Simulation summary

GGA-PBEsol gives Ba2BiTaO6 (barium bismuth tantalum oxide) (Pmm2) (remark: without LO-TO splitting) a highest zone-center phonon of 775 cm⁻¹.